baddeleyite-type HfO2, Al_Hf-Zr_Hf, charge 0, spin 1/2, about C1 symmetry, nucleus: O with 1 Al at 2.12 Å and 2 Hf at 2.29 Å, with the most spin
functional: hybrid DFT (HSE06)
remark: a lower, rearranged state exists
atomic p spin population ρ_p (PAW sphere): 0.694 electrons

α-Al2O3, C_Al-Ca_Al, charge +1, spin 1/2, about C1 symmetry, nucleus: O with 4 Al at 1.87 to 2.04 Å, 2.74 Å from the atom with the most spin
functional: hybrid DFT (HSE06)
remark: a lower, rearranged state exists
atomic p spin population ρ_p (PAW sphere): 0.026 electrons

monoclinic ZrO2 [P21/c], In_Zr defect, charge +1, spin 1, about C1 symmetry, nucleus: O with 3 Zr at 2.04 to 2.22 Å, 2.84 Å from the atom with the most spin
functional: hybrid DFT (HSE06)
remark: a lower, rearranged state exists
atomic p spin population ρ_p (PAW sphere): 0.030 electrons